BEEF-vdW run on hexagonal Zr4SnC2As (P-6m2), phosphorus atom occupying an arsenic lattice site, 1 in 4 (remark: doubtful: it includes the strain energy of another functional's geometry) finished: ΔE_sub = -0.41 eV
mBEEF run on La7In (Fm-3m), neutral La vacancy (next to 2 In and 10 La), 32-atom cell, La-rich (remark: doubtful: it includes the strain energy of another functional's geometry) finished: ΔEf = 1.35 eV
hybrid DFT (HSE06) run on orthorhombic Mg2AgGaSe2S2 (Fmm2) finished: mean atomic volume = 23.8 Å³ per atom
DFT (r2SCAN) run on cubic TaMo15 (Pm-3m), neutral interstitial hydrogen, 32-atom cell finished: density of electronic states g(E) within roughly 0.4 eV on either side of the Fermi level = 0.560 states/eV per atom
DFT (r2SCAN) run on Ru6ZnSi5 (C2/m) finished: unit-cell parameter a = 7.159 Å, cell length b = 12.37 Å, unit-cell edge length c = 4.122 Å
DFT (r2SCAN) run on PtAu3, (110) film, about 8 Å thick ({100} on the underlying cubic axes), with Fe for the outermost Au finished: net magnetization = 1.34 Bohr magnetons per atom
MACE-MPA-0 (machine-learned potential) run on monoclinic YNiAu (P21/c) finished: mean atomic volume = 19.2 Å³ per atom
hybrid DFT (HSE06) run on tetragonal Nb5AlSn2 (I4/mcm), (101) facet, 11.6 Å film finished: density of electronic states g(E) within roughly 0.2 eV on either side of the Fermi level = 0.513 states/eV per atom
hybrid DFT (HSE06) run on tetragonal CaCo2P2 (P4/nmm) finished: calculated E_gap = 0.00 eV
DFT-PBEsol run on monoclinic MgPd4Sb (C2/m), neutral palladium-site vacancy (next to 3 Mg, 7 Pd and 2 Sb), 36-atom cell finished: density of electronic states g(E) within roughly 0.4 eV on either side of the Fermi level = 0.391 states/eV per atom
DFT (r2SCAN) run on La2Ta2O5Se2 (I4/mmm), (101) surface, 12.0 Å film finished: surface formation energy = 0.91 J/m2
EV93 run on tetragonal Li2HgSnTe4 (I-42m), cadmium atom occupying a mercury lattice site, 1 in 4 finished: calculated largest Eg near the Fermi energy = 0.978 eV, calculated energy separation between the highest filled and lowest empty states = 0.978 eV
PET-MAD-S 1.6 (machine-learned potential) run on monoclinic LaZrTe3 (C2/m) finished: G_VRH = 28.42 GPa, modulus of elasticity (Hill average) = 71.12 GPa, Poisson's ratio νH in the Hill approximation = 0.251, polycrystalline longitudinal sound velocity = 3.653 km/s, polycrystalline shear wave velocity = 2.106 km/s, θD from elastic constants = 219.8 K
optPBE-vdW run on orthorhombic SrPdAs (Cmcm) finished: mean atomic volume = 24.4 Å³ per atom
PET-OMat-S+D3(BJ) (machine-learned potential) run on trigonal RbAg3CdC6N6 (P312), neutral nitrogen-site vacancy, 34-atom cell, from the pure elements finished: ΔEf = 5.59 eV
DFT-PBEsol run on tetragonal Sr6Sb3O2 (I4/mmm) finished: single-crystal elastic constant C33 = 77.51 GPa, single-crystal elastic constant C44 = 18.39 GPa, Poisson's ratio νH in the Hill approximation = 0.289, polycrystalline longitudinal sound velocity = 3.870 km/s, polycrystalline shear wave velocity = 2.109 km/s, θD from elastic constants = 227.4 K
MS0 run on cubic perovskite potassium tantalate, rhenium atom occupying a tantalum lattice site, 1 in 7 finished: total spin magnetic moment of the cell = 2 μB, max. atomic spin moment ms = 1.325 μB
DFT (r2SCAN) run on HgP2 (Cm), (11-20) surface, 6.7 Å film finished: vacuum work function = 4.81 eV
hybrid DFT (HSE06) run on CaFeNiAs2, slab cut parallel to the (100) plane, about 8 Å thick, with Bi for the outermost As finished: net magnetization = 0.59 Bohr magnetons per atom
mBEEF run on tetragonal zircon bismuth vanadate (I41/amd), scandium atom occupying a bismuth lattice site, 1 in 6 finished: calculated largest Eg near the Fermi energy = 2.664 eV, calculated energy separation between the highest filled and lowest empty states = 2.664 eV
DFT-PBEsol run on cubic MnFe2Ge (F-43m) finished: single-crystal elastic constant C12 = 193.3 GPa, single-crystal elastic constant C44 = 153.0 GPa, max. atomic spin moment ms = 2.345 μB, Poisson's ratio νH in the Hill approximation = 0.307, polycrystalline longitudinal sound velocity = 6.408 km/s, polycrystalline shear wave velocity = 3.384 km/s
rev-vdW-DF2 run on rhombohedral TaIrCoAl (R3m), neutral cobalt on the iridium site, 32-atom cell, from the pure elements (remark: doubtful: it includes the strain energy of another functional's geometry) finished: ΔEf = 0.57 eV
hybrid DFT (HSE06) run on monoclinic H2MnSeO5 (C2/c), neutral manganese on the selenium site, 36-atom cell (remark: not the ground state) finished: calculated largest Eg near the Fermi energy = 1.653 eV, calculated energy separation between the highest filled and lowest empty states = 0.609 eV, total spin magnetic moment of the cell = 21 μB, max. atomic spin moment ms = 4.563 μB
DFT-PBEsol run on orthorhombic ScCu2Si (Cmcm) (remark: without LO-TO splitting) finished: maximum zone-center phonon frequency (no LO-TO splitting) = 371 cm^-1
hybrid DFT (HSE06) run on orthorhombic CdZnO2 (Pna21), (100) facet, 8.8 Å film finished: calculated minimum vertical band gap = 1.878 eV
DFT-PBEsol run on hexagonal perovskite Ba5Ta4O15, indium atom occupying a tantalum lattice site (3-fold site), 1 in 4 finished: ΔE_sub = 9.22 eV
OFR2 run on monoclinic aluminum niobate, tantalum atom occupying an aluminum lattice site, 1 in 6 finished: total spin magnetic moment of the cell = 2 μB, max. atomic spin moment ms = 0.601 μB
DFT-PBEsol run on orthorhombic Zr2BN (Cmcm) finished: density of electronic states g(E) within roughly 0.2 eV on either side of the Fermi level = 0.282 states/eV per atom
r²SCAN+SOC run on tetragonal V7Pt (I4/mmm), (100) facet, 10.5 Å film finished: vacuum work function = 4.75 eV
DFT (r2SCAN) run on corundum-type V2O3 (R-3c), Mg substituting for V, 1 in 16 finished: unit-cell parameter a = 4.971 Å, unit-cell edge length c = 13.97 Å, average distance from the dopant site to its 6 nearest neighbors = 2.084 Å, relative variation of the volume per atom = -0.417 %
hybrid DFT (HSE06) run on monoclinic Ga2Al3SbP4 (Cm) finished: ρ_calc = 3.538 g cm⁻³, mean nearest-neighbour distance = 2.390 Å, unit-cell parameter a = 13.12 Å, cell length b = 3.959 Å, unit-cell edge length c = 9.684 Å, interaxial angle β in the conventional cell = 119.6 °
hybrid DFT (HSE06) run on rhombohedral CdInPSe (R3m), (11-20) facet, 4.2 Å film finished: calculated minimum vertical band gap = 2.658 eV